Relaxed structures from a DFT study of Cu on In's site at the P core of the 90° Shockley partial in InP (F-43m)

They can include metastable forms and reference structures, such as a clean host or a free molecule. Learned potentials proposed many of the starting structures, and made any amorphous part.

The defect in the dipole's cell (CuIn287P288, charge -1, net moment 1 μB), relaxed in r2SCAN:
576
Lattice="20.4103 -20.5032 0.021 22.9027 20.5032 -0.0398 0 0 16.707" pbc="T T T"
P 11.417 -10.672 0.022
In 8.951 -6.375 0.015
P 30.768 -3.879 -0.008
P 37.685 -3.93 -0.009
P 8.854 -3.817 0.015
P 23.702 -3.84 -0.006
In 3.963 -2.981 0.004
In 18.935 -2.991 -0.003
P 19.355 -0.454 -0.008
In 8.183 0.425 0.042
P 36.878 2.933 -0.008
P 22.069 2.988 -0.012
In 17.373 3.906 -0.007
In 24.49 3.861 -0.015
P 17.433 6.446 0.001
P 24.597 6.418 -0.007
P 31.882 6.356 0.038
In 34.305 7.245 -0.008
In 19.825 7.285 -0.006
In 27.018 7.261 0
P 19.835 9.835 0
P 27.051 9.825 -0.007
In 15.023 10.641 0.029
In 22.229 10.693 -0.011
In 29.47 10.679 0.007
P 29.439 13.245 -0.016
P 22.178 13.251 -0.018
In 17.362 14.023 -0.015
In 24.581 14.103 -0.023
In 19.627 17.488 -0.035
P 3.549 -0.44 0.056
In 31.864 3.772 0.11
P 14.979 13.185 0.067
In 14.551 0.606 0.186
In 33.167 -3.115 0.268
P 33.93 -0.631 0.899
In 12.035 0.61 1.48
P 36.004 -0.634 1.738
P 12.751 -3.724 1.933
In 12.673 -6.307 2.032
P 30.047 -0.507 2.002
In 25.394 0.437 1.985
In 40.849 0.445 2.036
P 11.422 3.05 2.014
In 6.756 3.909 2.032
In 13.782 3.964 2.049
In 9.067 7.303 2.027
In 23.22 17.509 2.047
P 22.85 20.058 2.042
P 17.627 -17.508 2.087
In 20.036 -16.647 2.092
P 19.916 -14.093 2.091
P 27.086 -14.054 2.066
In 15.029 -13.27 2.097
In 22.323 -13.236 2.089
P 15.038 -10.689 2.093
P 22.291 -10.681 2.087
P 29.449 -10.668 2.071
In 31.862 -9.88 2.08
In 10.214 -9.771 2.115
In 17.468 -9.826 2.094
In 24.696 -9.817 2.082
P 17.523 -7.259 2.098
P 24.729 -7.264 2.084
P 31.829 -7.348 2.074
P 10.231 -7.182 2.102
In 19.957 -6.409 2.089
In 27.141 -6.429 2.066
P 27.228 -3.867 2.075
P 5.222 -3.819 2.104
P 20.103 -3.846 2.096
In 36.503 -3.152 2.096
In 29.633 -3.06 2.078
In 22.535 -2.976 2.077
In 7.644 -2.923 2.139
In 15.279 -2.937 2.06
P 15.882 -0.441 2.118
P 22.945 -0.431 2.057
In 4.782 0.437 2.128
In 18.268 0.434 2.101
P 4.396 2.98 2.07
P 18.5 2.987 2.082
P 25.707 2.989 2.062
In 35.538 3.713 2.078
In 28.166 3.813 2.071
In 20.898 3.856 2.081
P 35.508 6.314 2.068
P 21 6.412 2.084
P 28.241 6.386 2.081
P 13.832 6.492 2.075
In 30.675 7.232 2.131
In 16.239 7.275 2.091
In 23.402 7.279 2.083
P 16.237 9.815 2.11
P 23.432 9.839 2.081
P 30.704 9.817 2.095
In 18.625 10.667 2.09
In 25.842 10.695 2.08
P 18.573 13.218 2.085
P 25.808 13.258 2.07
In 20.958 14.084 2.072
In 28.223 14.122 2.075
P 20.835 16.642 2.055
In 34.212 -6.55 2.215
P 33.031 2.877 2.248
P 7.241 -0.382 2.252
P 34.158 -4.006 2.401
In 32.351 0.399 2.646
P 12.319 -0.425 3.87
In 28.833 0.411 4.039
In 37.076 0.419 3.986
In 11.637 -2.896 4.091
P 26.442 -0.443 4.13
P 39.565 -0.438 4.054
P 14.918 2.988 4.121
P 36.848 2.967 4.147
P 7.881 3.108 4.142
In 39.286 3.835 4.129
In 10.267 3.961 4.115
P 10.255 6.493 4.12
P 24.437 16.648 4.14
In 19.629 17.522 4.131
P 21.231 -17.518 4.18
In 23.629 -16.652 4.181
P 16.277 -14.107 4.179
P 23.51 -14.102 4.178
In 18.699 -13.247 4.178
In 25.906 -13.239 4.172
P 11.421 -10.684 4.194
P 18.68 -10.687 4.177
P 25.858 -10.692 4.174
In 28.26 -9.862 4.169
In 13.835 -9.773 4.172
In 21.098 -9.831 4.176
P 21.147 -7.272 4.175
P 28.248 -7.324 4.175
P 13.864 -7.186 4.152
In 30.666 -6.597 4.187
In 16.318 -6.37 4.182
In 23.56 -6.407 4.172
In 9.028 -6.248 4.193
P 30.634 -4.07 4.171
P 37.697 -3.905 4.201
P 16.433 -3.803 4.19
P 23.69 -3.849 4.168
P 9.064 -3.639 4.197
In 3.937 -2.993 4.183
In 18.906 -2.971 4.178
In 26.103 -2.996 4.164
P 3.548 -0.448 4.175
P 19.35 -0.435 4.227
In 1.137 0.435 4.151
In 14.716 0.422 4.2
In 21.79 0.434 4.172
P 29.355 2.939 4.184
P 22.082 2.987 4.164
In 17.311 3.843 4.163
In 24.505 3.852 4.154
P 31.878 6.345 4.242
P 17.402 6.397 4.179
P 24.612 6.417 4.164
In 34.308 7.229 4.163
In 12.652 7.308 4.168
In 19.798 7.255 4.171
In 27.033 7.274 4.166
P 12.635 9.84 4.174
P 19.822 9.809 4.175
P 27.077 9.846 4.164
In 15.044 10.621 4.21
In 22.216 10.677 4.169
In 29.498 10.726 4.174
P 22.167 13.236 4.161
P 29.506 13.31 4.157
In 17.382 14.04 4.186
In 24.568 14.091 4.156
In 31.849 3.76 4.333
P 15.017 13.158 4.264
In 8.353 0.597 4.373
In 32.923 -3.139 4.487
P 32.251 -0.641 5.128
In 10.864 0.604 5.668
P 30.173 -0.642 5.953
P 36.122 -0.505 6.135
In 40.816 0.431 6.146
P 11.429 3.05 6.179
In 20.889 3.843 6.249
In 28.131 3.844 6.247
In 13.818 3.883 6.223
P 13.826 6.432 6.245
In 9.069 7.298 6.224
P 25.8 13.242 6.242
In 20.959 14.091 6.248
In 28.214 14.1 6.239
P 20.832 16.652 6.223
In 23.217 17.52 6.225
P 22.853 20.072 6.192
P 17.602 -17.518 6.261
In 20.019 -16.66 6.266
P 19.905 -14.103 6.27
P 27.086 -14.059 6.274
In 15.071 -13.227 6.268
In 22.315 -13.246 6.269
P 15.055 -10.658 6.257
P 22.283 -10.69 6.268
P 29.45 -10.668 6.265
In 31.857 -9.859 6.297
In 10.216 -9.774 6.281
In 17.483 -9.816 6.264
In 24.687 -9.825 6.265
P 17.535 -7.255 6.257
P 24.716 -7.273 6.265
P 31.828 -7.325 6.318
P 10.231 -7.185 6.278
In 27.129 -6.456 6.284
In 19.966 -6.407 6.265
In 12.672 -6.308 6.264
P 27.194 -3.899 6.265
P 5.203 -3.847 6.261
P 20.109 -3.849 6.257
P 12.741 -3.72 6.27
In 29.597 -3.147 6.266
In 36.495 -3.058 6.277
In 22.541 -2.984 6.263
In 7.616 -2.934 6.263
In 15.25 -2.919 6.3
P 7.015 -0.438 6.315
P 22.946 -0.44 6.261
In 4.637 0.436 6.29
In 18.123 0.436 6.305
In 25.362 0.45 6.25
P 4.388 2.988 6.255
P 18.479 2.98 6.255
P 25.687 3 6.254
In 35.633 3.834 6.279
In 6.759 3.901 6.259
P 20.995 6.403 6.257
P 28.231 6.409 6.263
P 35.556 6.399 6.254
In 16.224 7.258 6.27
In 23.4 7.266 6.251
In 30.662 7.259 6.306
P 16.234 9.801 6.299
P 23.429 9.827 6.255
P 30.699 9.836 6.269
In 18.624 10.652 6.265
In 25.84 10.68 6.251
P 18.582 13.202 6.269
In 34.223 -6.539 6.376
P 15.654 -0.379 6.416
P 33.216 2.931 6.432
P 34.183 -3.99 6.489
In 33.836 0.446 6.834
P 10.575 -0.443 8.046
In 29.14 0.414 8.206
In 37.355 0.397 8.17
P 13.896 -7.232 8.329
P 16.483 -3.843 8.347
In 11.275 -2.918 8.263
P 19.353 -0.453 8.346
P 39.747 -0.456 8.279
P 26.644 -0.439 8.262
In 21.766 0.438 8.332
P 36.878 2.934 8.347
P 7.935 2.99 8.325
P 22.068 2.989 8.342
P 29.391 2.966 8.314
P 14.987 3.115 8.337
In 39.29 3.85 8.324
In 10.291 3.917 8.28
In 17.372 3.906 8.347
In 24.49 3.861 8.341
P 24.596 6.419 8.346
P 10.252 6.454 8.306
In 34.305 7.245 8.346
In 12.648 7.285 8.335
In 19.825 7.285 8.348
P 27.051 9.825 8.347
In 22.229 10.693 8.343
P 29.439 13.245 8.337
P 22.178 13.251 8.337
In 24.581 14.102 8.331
P 24.455 16.661 8.313
In 19.63 17.488 8.321
P 21.223 -17.52 8.356
In 23.619 -16.65 8.361
P 16.282 -14.093 8.361
P 23.516 -14.095 8.357
In 18.703 -13.237 8.361
In 25.901 -13.189 8.35
P 11.417 -10.672 8.375
P 18.679 -10.676 8.358
P 25.88 -10.647 8.353
In 13.844 -9.805 8.352
In 21.099 -9.821 8.358
In 28.29 -9.798 8.363
P 21.151 -7.261 8.358
P 28.313 -7.254 8.371
In 8.951 -6.375 8.368
In 16.339 -6.4 8.35
In 23.574 -6.404 8.368
P 30.767 -3.883 8.392
P 37.689 -3.933 8.351
P 8.854 -3.816 8.368
P 23.706 -3.84 8.352
In 3.963 -2.981 8.358
In 18.935 -2.991 8.352
In 26.129 -2.979 8.365
P 3.547 -0.44 8.411
In 1.114 0.43 8.351
In 8.184 0.425 8.394
P 17.433 6.446 8.358
P 31.882 6.356 8.392
In 27.018 7.261 8.353
P 12.63 9.816 8.361
P 19.835 9.834 8.357
In 15.024 10.64 8.385
In 29.47 10.679 8.36
In 17.361 14.019 8.354
In 30.745 -6.469 8.472
In 14.551 0.606 8.54
In 31.866 3.772 8.468
P 14.978 13.181 8.461
In 33.164 -3.118 8.658
P 33.928 -0.628 9.262
In 12.033 0.61 9.835
P 36.005 -0.639 10.093
P 12.75 -3.724 10.287
In 25.394 0.436 10.346
P 17.627 -17.508 10.441
In 20.037 -16.646 10.447
P 19.917 -14.093 10.446
P 27.089 -14.052 10.422
In 22.325 -13.234 10.445
P 15.038 -10.688 10.446
P 22.294 -10.681 10.442
P 29.455 -10.659 10.443
In 17.467 -9.826 10.448
P 24.755 -7.261 10.447
In 19.955 -6.409 10.446
In 12.673 -6.307 10.385
P 27.253 -3.882 10.436
P 20.102 -3.846 10.45
In 22.536 -2.977 10.436
In 15.277 -2.938 10.414
P 30.059 -0.529 10.365
P 22.944 -0.431 10.41
In 40.849 0.445 10.392
P 4.397 2.981 10.424
P 11.422 3.049 10.369
P 18.499 2.987 10.436
P 25.707 2.989 10.416
In 35.538 3.714 10.434
In 28.166 3.816 10.427
In 6.758 3.912 10.386
In 20.898 3.856 10.435
In 13.782 3.964 10.406
P 35.508 6.315 10.422
P 21 6.412 10.438
P 28.241 6.388 10.435
P 13.833 6.489 10.439
In 9.068 7.32 10.387
In 16.237 7.279 10.447
In 23.401 7.279 10.437
P 23.432 9.839 10.435
P 30.704 9.818 10.448
In 18.62 10.666 10.446
In 25.842 10.695 10.434
P 18.575 13.217 10.448
P 25.809 13.258 10.424
In 20.957 14.084 10.428
In 28.224 14.122 10.429
P 20.837 16.642 10.41
In 23.221 17.51 10.401
P 22.851 20.059 10.397
In 15.03 -13.27 10.451
In 10.214 -9.771 10.468
In 24.699 -9.81 10.451
In 31.846 -9.778 10.455
P 17.522 -7.258 10.452
P 10.231 -7.182 10.455
In 27.194 -6.456 10.523
P 5.222 -3.819 10.458
In 36.493 -3.163 10.455
In 7.645 -2.923 10.492
P 15.879 -0.442 10.472
In 4.783 0.439 10.482
In 18.266 0.435 10.456
In 30.675 7.233 10.485
P 16.233 9.817 10.47
P 31.714 -7.28 10.645
In 34.109 -6.574 10.591
In 29.679 -3.103 10.553
P 7.242 -0.382 10.604
P 33.034 2.878 10.603
P 34.16 -4.022 10.77
In 32.347 0.401 11.017
P 12.318 -0.426 12.227
In 37.073 0.416 12.338
In 11.636 -2.897 12.445
P 39.565 -0.438 12.408
In 28.837 0.411 12.386
P 21.235 -17.515 12.533
In 23.632 -16.646 12.535
P 16.277 -14.107 12.533
P 23.519 -14.095 12.532
In 18.699 -13.248 12.532
In 25.915 -13.218 12.526
P 11.421 -10.683 12.548
P 18.68 -10.688 12.531
P 25.885 -10.675 12.527
In 13.835 -9.773 12.526
In 21.098 -9.831 12.529
In 28.275 -9.754 12.522
P 21.148 -7.273 12.528
P 28.49 -7.25 12.528
P 13.863 -7.186 12.506
Cu 30.667 -6.581 12.544
In 16.316 -6.37 12.536
In 23.565 -6.414 12.525
In 9.028 -6.249 12.546
P 30.648 -4.305 12.53
P 23.694 -3.853 12.52
P 16.432 -3.804 12.543
In 3.938 -2.993 12.536
In 18.905 -2.972 12.531
In 26.116 -3.011 12.514
P 3.549 -0.448 12.528
P 26.446 -0.45 12.481
In 1.139 0.438 12.505
In 21.79 0.434 12.525
P 29.356 2.941 12.537
P 14.919 2.985 12.476
P 22.082 2.987 12.517
P 36.849 2.965 12.501
P 7.883 3.108 12.496
In 17.311 3.845 12.517
In 39.286 3.834 12.482
In 24.505 3.852 12.507
In 10.268 3.966 12.469
P 17.402 6.398 12.533
P 24.612 6.418 12.517
P 10.256 6.495 12.473
In 34.308 7.23 12.517
In 12.645 7.332 12.522
In 19.798 7.255 12.525
In 27.033 7.276 12.519
P 19.821 9.809 12.529
P 27.077 9.847 12.517
P 12.62 9.854 12.528
In 22.215 10.678 12.523
In 29.499 10.727 12.528
P 22.17 13.236 12.515
P 29.506 13.311 12.511
In 17.357 14.037 12.539
In 24.57 14.091 12.509
P 24.438 16.648 12.494
In 19.628 17.522 12.485
P 37.7 -3.907 12.555
P 9.063 -3.639 12.55
P 19.349 -0.435 12.58
In 14.716 0.421 12.556
P 31.878 6.347 12.596
In 15.022 10.636 12.563
P 14.997 13.167 12.617
In 8.353 0.598 12.725
In 31.849 3.762 12.686
In 32.84 -3.191 12.833
P 32.241 -0.656 13.484
In 10.868 0.604 14.026
P 30.164 -0.658 14.297
P 31.729 -7.248 14.456
In 27.182 -6.486 14.532
In 29.619 -3.192 14.511
P 36.118 -0.506 14.488
In 40.816 0.431 14.498
P 11.43 3.051 14.532
P 22.854 20.073 14.545
P 17.603 -17.518 14.614
In 20.02 -16.659 14.619
P 19.906 -14.102 14.622
P 27.091 -14.055 14.625
In 15.071 -13.226 14.621
In 22.317 -13.244 14.619
P 15.054 -10.658 14.61
P 22.285 -10.689 14.62
P 29.458 -10.656 14.6
In 10.216 -9.774 14.634
In 17.483 -9.816 14.617
In 24.689 -9.819 14.603
In 31.841 -9.752 14.626
P 17.534 -7.255 14.61
P 24.74 -7.272 14.609
P 10.231 -7.185 14.632
In 19.964 -6.408 14.614
In 12.672 -6.308 14.618
P 27.202 -3.917 14.612
P 5.204 -3.846 14.615
P 20.108 -3.85 14.609
P 12.741 -3.721 14.624
In 36.479 -3.063 14.62
In 22.541 -2.985 14.608
In 7.617 -2.935 14.617
P 22.947 -0.44 14.613
In 4.639 0.439 14.643
In 25.364 0.449 14.595
P 4.389 2.99 14.608
P 18.48 2.979 14.608
P 25.688 2.999 14.606
In 20.89 3.843 14.602
In 28.131 3.846 14.598
In 35.634 3.835 14.631
In 6.761 3.906 14.611
In 13.819 3.885 14.575
P 13.827 6.431 14.589
P 20.996 6.402 14.611
P 28.231 6.41 14.616
P 35.557 6.4 14.607
In 9.071 7.318 14.571
In 16.222 7.263 14.622
In 23.4 7.266 14.604
P 16.23 9.805 14.647
P 23.43 9.827 14.608
P 30.699 9.836 14.623
In 18.619 10.652 14.617
In 25.84 10.68 14.605
P 18.582 13.202 14.613
P 25.8 13.242 14.596
In 20.957 14.092 14.599
In 28.214 14.101 14.593
P 20.833 16.653 14.577
In 23.218 17.521 14.579
In 34.123 -6.561 14.709
In 15.25 -2.919 14.654
P 7.018 -0.438 14.669
In 18.123 0.436 14.659
In 30.662 7.26 14.659
P 34.176 -3.999 14.822
P 15.655 -0.38 14.771
P 33.218 2.934 14.784
In 33.826 0.443 15.172
P 10.572 -0.444 16.401
In 29.141 0.412 16.525
In 37.354 0.397 16.517
In 30.746 -6.467 16.634
In 11.275 -2.918 16.617
P 39.746 -0.455 16.632
P 26.643 -0.438 16.612
In 10.291 3.918 16.631
P 21.224 -17.52 16.709
In 23.619 -16.65 16.713
P 16.281 -14.093 16.714
P 23.516 -14.095 16.709
In 18.703 -13.237 16.713
In 25.901 -13.189 16.697
P 18.679 -10.676 16.711
P 25.88 -10.647 16.699
In 13.844 -9.805 16.706
In 21.098 -9.821 16.706
In 28.29 -9.798 16.682
P 21.151 -7.261 16.706
P 28.313 -7.253 16.691
P 13.896 -7.233 16.683
In 16.339 -6.4 16.704
In 23.574 -6.404 16.692
P 16.484 -3.844 16.701
In 26.122 -2.976 16.681
In 1.115 0.43 16.703
In 21.767 0.438 16.682
P 7.935 2.991 16.677
P 29.391 2.965 16.664
P 14.989 3.115 16.689
In 39.289 3.849 16.677
P 10.252 6.456 16.651
In 12.648 7.287 16.672
P 12.629 9.82 16.67
P 24.455 16.661 16.667
